First-principles data

1. hexagonal HfB₂ in No. 191, Zn on the B site, chemical potentials bounded by the elemental phases or spontaneous vacancy formation, competing compounds not considered: PBEsol on r2SCAN geometries (remark: not checked against measurements; may not be converged with the cell's size) defect formation energy of dissolved Zn, Hf-rich chemical potentials, bulk Zn reference 1.51 eV, defect formation energy of dissolved Zn, B-rich chemical potentials, bulk Zn reference 3.13 eV
2. polar orthorhombic ZrO₂ (space group 29) with cation-site Er at 6.25% and compensating O vacancies on 1.56% of the O sublattice, 0% biaxially strained (111) film, disorder represented by a single Zr₃₀Er₂O₆₃ SQS, concerted polarization flip along the tetragonal pathway: LDA (remark: the same calculation in r2SCAN+rVV10 missed its lab check; real films switch at far lower fields) intrinsic coercive field for forward switching, from the steepest slope of the energy path 8.1 MV/cm, intrinsic coercive field from the maximum slope of the switching path, backward 7.2 MV/cm
3. amorphous indium zinc oxide with an atomic In:Zn ratio of 1:2, H on metal at an O vacancy holding one H (charge +1): LAK on r2SCAN geometries (remark: such values missed their lab check, which had only other elements; a learned potential made the glass; some sites include a lasting rearrangement of the glass) arithmetic mean of the ²H C_Q magnitudes at 21 sites 0.049 MHz, lower end of the range of ²H C_Q magnitudes at 21 sites 0.029 MHz, max. absolute ²H QCC (C_Q, 21 sites) 0.066 MHz, 1σ width of the distribution of ²H quadrupolar coupling (C_Q) magnitudes over 21 sites 0.010 MHz, site-averaged ²H quadrupolar coupling magnitude abs(C_Q) over 4 sites bonded to 1 In and 1 Zn 0.048 MHz, site-averaged ²H quadrupolar coupling magnitude abs(C_Q) over 4 sites bonded to 1 In and 2 Zn 0.042 MHz
4. amorphous mixed oxide of indium, gallium and zinc in the atomic proportions 1:1:2, In atom (neighbours O at 2.07, 2.11, 2.14, 2.15 and 2.35 Å; nearest metal Zn at 3.04 Å; 4.22 Å from the defect) at an O vacancy holding one H (charge 0; as H on metal; the missing O was bonded to 1 In, 1 Ga and 1 Zn; nearest metals In at 2.0 Å, Zn at 2.2 Å, Ga at 2.4 Å, Zn at 3.1 Å and Zn at 3.2 Å): LAK on r2SCAN geometries (remark: a learned potential made the glass; it may ionize in a larger cell; this form is never the stable one in HSE06) integrated s spin density within the atom's PAW sphere 0.003 electrons, n_p↑ − n_p↓ within the atomic PAW sphere 0.001 electrons, net spin of d character in the atom's projector augmented-wave sphere 0.002 electrons
5. hydroxylated α-cristobalite SiO₂(101) (single silanols, 4.9 OH/nm²), band of the rock of CH3 bonded to C (mixed with the C-O stretch of O bonded to Al and C; the 2nd highest in wavenumber of 3 such; one mode per cell) at the reacting site after the step O-SiMe3* + AlMe2(OiPr) → O-AlMe(OiPr)* + SiMe4 (earlier: SiMe3(NMe2) binds at O-H and loses NMe2 as HNMe2), cell covering 1.6 square nanometres: rev-vdW-DF2 (remark: such values missed their lab check in r2SCAN+rVV10; the product may have lower forms) harm. freq. 1107 cm⁻¹
6. SiN:H (Si-rich, amorphous, H content 13 at.%, model Si₅₂N₅₆H₁₆), one triplet O2 molecule, energetically preferred site in one glass model, centered 2.04 Å from the nearest atom of the unperturbed network, closest approach O–H at 2.13 Å: rev-vdW-DF2 on r2SCAN+rVV10 geometries (remark: not checked against measurements; the glass is a bond-switching model; the search can miss sites where the gas takes an electron or reacts) energy of solution from the gas phase (negative if energetically favourable) 0.14 eV
7. polar orthorhombic ZrO₂ (space group 29) with a cation-site Ti fraction of 12.5%, +2% biaxially strained (111) film, disorder represented by a single Zr₂₈Ti₄O₆₄ SQS, concerted polarization flip along the tetragonal pathway: r2SCAN+rVV10 (remark: not checked against measurements; the polar phase is strongly distorted) ΔE_sw (switching barrier) 30.2 meV per formula unit, energy of the polarization-reversed state with respect to the starting state, for a fixed dopant arrangement 14.4 meV per formula unit, P_sp (half the switching charge along c) 39.5 μC/cm², P_s along the film normal 22.6 μC/cm²
8. amorphous mixed oxide of indium, gallium and zinc in the atomic proportions 1:4:1, O atom (neighbours In at 2.08 Å (which has 5 O), In at 2.12 Å (5 O), In at 2.12 Å (6 O); 2.32 Å from the defect) at an O vacancy (charge +2; the missing O was bonded to 3 In and 1 Ga; nearest metals In at 2.4 Å, In at 2.5 Å, In at 2.5 Å, Ga at 2.5 Å and Ga at 3.2 Å): HSE06 ΔSCF on r2SCAN geometries (remark: not checked against measurements; a learned potential made the glass; includes a lasting rearrangement of the glass; without the cell's charged background, about 0.2 eV higher per unit of positive charge) XPS chemical shift ΔE_b of the O 1s level relative to its mean in the defect-free film -0.03 eV
9. amorphous indium gallium oxide with an atomic In:Ga ratio of 2:1, In atom (bonded to 6 O; 3.51 Å from the defect) at an O vacancy holding one H (charge -1; as H on metal; the missing O was bonded to 2 In and 1 Ga; nearest metals Ga at 1.9 Å, In at 2.1 Å, In at 2.3 Å, In at 3.2 Å and Ga at 3.3 Å): r²SCAN (remark: not checked against measurements; a learned potential made the glass; metals trap two of the electrons, and in HSE06 such forms are almost never as stable as charge +1; without the cell's charged background, about 0.2 eV higher per unit of positive charge; with the core hole its sign may differ) In 1s binding energy shift without final-state effects, relative to the In average in the defect-free film -0.21 eV, initial-state In 1s core-level binding energy shift relative to the same atom in the defect-free structure -0.08 eV
10. tetragonal Ru₂Al₃ in No. 139, free-standing 1.86 nm thick (101) film, 31 atomic layers, symmetric Al termination, as-cut d_12 = 0.58 Å to the subsurface Al layer, T = 300 K, I ∥ [010], atomic-sphere projection: r²SCAN fraction of the ballistic conductance carried by layer 13 from the top (Ru) 5.5 %, fraction of the ballistic conductance carried by layer 14 from the top (Ru) 6.3 %, fraction of the ballistic conductance carried by layer 15 from the top (Al) 0.7 %, fraction of the ballistic conductance carried by layer 16 from the top (Al) 0.3 %
11. breaking of the silicon-silicon bond in Si(SiH₃)(OH)₂-SiH₃ (a molecular model of silicon) by the OH⁻ ion in water, without additional explicit water molecules, etchant 1 mol L⁻¹, associative route: DLPNO-CCSD(T)/CBS//B3LYP-D4 plus ωB97M-V/SMD solvation (remark: this method missed its lab check; with so few waters the barrier may be far off) Gibbs energy of activation at 25 °C taken as the largest increase from the reactants or any preceding minimum 59.0 kJ/mol, decadic logarithm of the Eyring–Polanyi rate per bond in s⁻¹ at 25 °C with etchant at 1 mol dm⁻³ 2.5
12. one Ag adatom at the A step of Pt(111), the step with a square microfacet: GGA-PBEsol adatom energy at the step bottom relative to the terrace -0.708 eV
13. Si₂Ge-back-bonded Ge dangling bond near the interface of SiO₂ with strain-free Si₀.₅Ge₀.₅(001), 0.5 Å into the Si0.5Ge0.5 from interface 2, total charge 0, reaction: Ge• + H2O → Ge-OH + H: HISS + transition-state theory with a kT/h prefactor (remark: one path at one site in one model; the released atom ends up bonded, not free; not checked against measurements) log10 k_f (k_f in s⁻¹, ZPE-corrected) at 125 °C -2.3, log10 k_f (k_f in s⁻¹, ZPE-corrected) at 400 °C 4.1, log10 of the ZPE-corrected reverse rate constant in s⁻¹ at 125 °C 0.3, log10 of the ZPE-corrected reverse rate constant in s⁻¹ at 400 °C 5.7
14. gaseous ScCl3(NCMe)⁻, doublet, rearranged, anion of: (acetonitrile)trichloroscandium: ωB97X-D3(BJ) ZPE 1.349 eV
15. alpha-Al₂O₃, Ca–Ca complex (Ca_Al–Ca_Al), charge -1, spin 1/2, about C1 symmetry, nucleus: Al with 6 O at 1.84 to 1.99 Å, 1.85 Å from the atom with the most spin: PBEsol on HSE06 geometries ²⁷Al quadrupolar coupling constant 2.82 MHz, atomic spin population (Voronoi partitioning) -0.001 electrons
16. amorphous mixed oxide of indium, gallium and zinc in the atomic proportions 2:1:3, O atom (bonded to 1 In, 1 Ga and 2 Zn; 2.41 Å from the defect) at an O vacancy holding one H (charge -1; as H on metal; the missing O was bonded to 2 In, 1 Ga and 1 Zn; nearest metals In at 1.8 Å, In at 2.2 Å, Ga at 2.4 Å, Zn at 2.8 Å and Zn at 3.4 Å): LAK on r2SCAN geometries (remark: such values missed their lab check; a learned potential made the glass; it may ionize in a larger cell; metals trap two of the electrons, and in HSE06 such forms are almost never as stable as charge +1; includes a lasting rearrangement of the glass) ¹⁷O QCC (C_Q) -1.71 MHz
17. RuSi in Pm-3m, V migration by the interstitial mechanism: optB86b-vdW on r2SCAN geometries (remark: not checked against measurements; a lower path may be missing) 3D migration barrier 0.24 eV, highest saddle-point energy along the V diffusion path relative to bulk V 6.58 eV, diffusion barrier between interstitial sites, excluding paths that rest on a host atom's site 0.16 eV
18. wurtzite AlN in P63mc, Be on Al's site next to C on N's site, charge +1, spin 1/2, about Cs symmetry, nucleus: N with 1 C at 1.53 Å, 1 Be at 1.68 Å and 2 Al at 2.02 Å, 1.53 Å from the atom with the most spin: HSE (remark: this charge is never the stable one) principal component of A(¹⁴N) with the smallest absolute value -3.57 MHz, nitrogen-14 hyperfine interaction tensor eigenvalue with the middle absolute value -4.18 MHz, ¹⁴N HFC tensor principal value of greatest magnitude 16.2 MHz, core polarisation term of the ¹⁴N isotropic HFCC -6.03 MHz
19. intermediate in the aqueous oxidation of the Si-Si bond of Si(OH)2-Si on an edge of a ten-atom cage cut from silicon and capped with H, as on a (100) face (a cluster model of silicon) by H2O2 with NH3, 3 further explicit waters, etchant at 1 mol/L, its parts already together, multistep oxidation; at this point: adduct: ωB97M-V/SMD//B3LYP-D4 WBI of the Si–Si bond to the leaving group 0.84, central Si atomic charge (IAO) 1.15 e, net atomic charge of the leaving Si from IAO population analysis -0.04 e
20. baddeleyite (ZrO₂), Fe on the Zr site, -1 charge state with 5 unpaired e⁻: HSE06 (partly with r2SCAN force constants) + T-matrix (remark: not checked against measurements; the defect's scattering is probably a little low; a charged defect's resonance can depend on the cell's size; leaves out scattering by the defect's spin or reorientation; the host's anharmonic force constants fit less well than usual) minimum resonant phonon-scattering frequency, sharp or broad, from the phase shifts δ(ω) 2.9 THz
21. bare Ge(100) in the p(2×2) buckled-dimer reconstruction, surface Ge atom (bonded to 3 Ge, and to S of the adsorbate; 0.5 Å below the adsorbate-free surface's top heavy atom) beside the adsorbed product of the step H2S → SH* + H* (H2S dissociates at a bond to H), areal coverage of 0.78 per square nanometer: r2SCAN ΔSCF on r2SCAN+rVV10 geometries (remark: its lab check passed, but had no case like this; a 3p hole stands in for the 3d one; the product may have lower forms) Ge 3d5/2 core-level binding energy (CLBE, from the surface's pre-adsorption vacuum level, aligned to one measured peak) 34.02 eV, Ge 3d5/2 core-level shift with respect to the substrate line 0.22 eV, initial-state contribution to the substrate-referenced germanium 3d5/2 binding-energy shift 0.07 eV, final-state component of the Ge 3d5/2 CLS (referenced to the substrate line) 0.15 eV
22. the reaction Ru(CH2CHCHCH2)(PhEt)* + O* → Ru(PhEt)* + CH2CHCHCH2O* on Ru(0001) precovered with 7.5 O per nm², 1.59 nm² cell, PhEt: ethylbenzene: optB88-vdW//rev-vdW-DF2 (remark: the same calculation in rev-vdW-DF2 missed its lab check on clean surfaces' barriers; an adsorbate's ring lies on the surface, and has nearly left its metal; an adsorbed state may be short-lived; the barrier may be far too high, as the path may not begin at the reactant's lowest pose; only an estimate, as no saddle converged) E_act vs. separately adsorbed reactants 2.03 eV
23. the reaction SiH3Cl* → SiH2Cl* + H* on Si-terminated Mo3Si(110) precovered with 3.7 N(CH3)2 per nm², 1.35 nm² cell: RPBE//rev-vdW-DF2 (remark: an adsorbed state may be short-lived; the layer rearranges into a higher form than its reference, and a lower one may exist; the search may have missed a lower arrangement of the layer) transition-state energy relative to the adsorbed reactant 0.47 eV
24. hydroxylated m-HfO₂(1̄11) with 2.3 terminal and 2.3 bridging OH groups per nm², reaction O-H* + ZrCp(NMe2)3 → O-Zr(C5H5)(NMe2)2* + HNMe2 (first ligand exchange), cell cross-section 1.31 nm² parallel to the surface: ωB97M-V//r2SCAN+rVV10 (remark: not checked against measurements) adsorption energy before reaction, E(adsorbed) − E(separated) -1.58 eV, reaction energy ΔE, separated reactants → separated products -0.94 eV, reaction energy from separated reactants to separated products, best site found -3.46 eV, energy of the adsorbed products relative to the separated reactants, before desorption -1.87 eV, desorption energy of the gas-phase product 0.93 eV